compound; symmetry; method; magnetization M [Bohr magnetons per atom]
Pd2RhTh; P42/mmc, tetragonal; r2SCAN; 0.00
Na3O; P-3m1; r2SCAN+rVV10; 0.00